Simulation summary

Compound  Symmetry  Case  Theory  Calculated band gap [eV]
Sb2B3P4As  R3m  on the lattice of Al2B3P4As  GGA-PBEsol  0.00
hexagonal RhAg3  P63/mmc  -  AM05  0.00
rhombohedral TeSe3  R-3c  -  GGA-PBEsol  0.00
rhombohedral Al2GaBP4  R3m  (0001) plane strained biaxially by +2.4%, remaining dimensions unchanged  M05-2X  3.78
cubic CdNiNb  F-43m  -  HSE  0.00
BaCaMg2  P4/mmm  -  HSE  0.00
orthorhombic SnPbMg2Te4  Pmm2  -  HSE  0.73
tetragonal GaAg3Ca  I4mm  -  HSE  0.00
monoclinic Sr2AgBr5  C2/c  -  M06-SX  3.88
CsCl-type LaIn  -  -  DFT-LDA  0.00
CuCd2As2O8  P-1  -  r²SCAN+rVV10  1.72
cubic CoCaLiH6  F-43m  -  GW (G0W0@HSE06)  4.50
ZnPbP2  I-42d  +3% biaxial strain in the (001) plane  HSE  0.31
orthorhombic LuYO3  Pnma  -  DD-PBE0  6.73
Ta5Rh  P4/mmm  +2% biaxial strain in the (001) plane, other dimensions held  HSE  0.00
cubic RhIr3Ti4Sb4  P-43m  -  evGW@r²SCAN  1.44
SrMg2InSn  I4mm  +3.6% shear strain between [110] and [001]  HISS+SOC  0.00
orthorhombic CSe  Pnma  at p = 0.5 GPa  DD-r²SCANH  4.18
Hf2WPd  P4/mmm  +3% uniaxial strain along [110]  BEEF-vdW  0.00
rhombohedral Zr5SiN8  R-3m  -  GLLB-SC  2.20
MgGeP2O8  C2/m  -1% uniaxial strain along [001]  GGA-PBEsol  3.41
YAgTe2  P3m1  -  r²SCANh  1.76
Hg3ZnSe4  R3m  +2% biaxial strain in the (11-20) plane  optB86b-vdW+U  0.00
Cs2YSbTe4  P2/m  -  HSE  1.67